{"compound": "HSe2Ta", "space_group": "R3m", "system": "neutral selenium monovacancy (site 2 of 2), 28-site supercell", "method": "HSE06+D3(BJ)", "calculated widest DOS gap near the Fermi level EF [eV]": 1.197, "calculated HOMO-LUMO energy gap ΔEHL [eV]": 1.197}
{"compound": "Ruddlesden-Popper Ba2SnO4", "space_group": "I4/mmm", "system": "Pb substituting for Sn, 1 in 5", "method": "HSE06", "calculated widest DOS gap near the Fermi level EF [eV]": 3.858, "calculated HOMO-LUMO energy gap ΔEHL [eV]": 3.858}
{"compound": "MgS3Te2Zn4", "space_group": "Cm", "system": "neutral tellurium monovacancy (next to 1 Mg and 3 Zn), 30-site supercell", "method": "PBE0", "calculated widest DOS gap near the Fermi level EF [eV]": 2.248, "calculated HOMO-LUMO energy gap ΔEHL [eV]": 2.248}
{"compound": "HgMg3S6Zn2", "space_group": "Cm", "method": "HSE06", "calculated widest DOS gap near the Fermi level EF [eV]": 2.799, "calculated HOMO-LUMO energy gap ΔEHL [eV]": 2.799}
{"compound": "HgSe2TeZn2", "space_group": "P3m1", "method": "HSE06", "calculated widest DOS gap near the Fermi level EF [eV]": 0.922, "calculated HOMO-LUMO energy gap ΔEHL [eV]": 0.922}
{"compound": "BaPdS2", "space_group": "Cmcm", "system": "Sb substituting for S, 1 in 16", "method": "r2SCAN", "calculated widest DOS gap near the Fermi level EF [eV]": 0.352, "calculated HOMO-LUMO energy gap ΔEHL [eV]": 0.352}
{"compound": "La2N2Pt", "space_group": "I4/mmm", "system": "nitrogen-site phosphorus, 1 of 10 replaced", "method": "HSE12", "calculated widest DOS gap near the Fermi level EF [eV]": 0.233, "calculated HOMO-LUMO energy gap ΔEHL [eV]": 0.233}
{"compound": "Cd2Zn2S3Se", "space_group": "Fmm2", "system": "neutral S interstitial, 32-atom cell", "method": "DD-RSH-CAM", "calculated widest DOS gap near the Fermi level EF [eV]": 2.536, "calculated HOMO-LUMO energy gap ΔEHL [eV]": 2.536}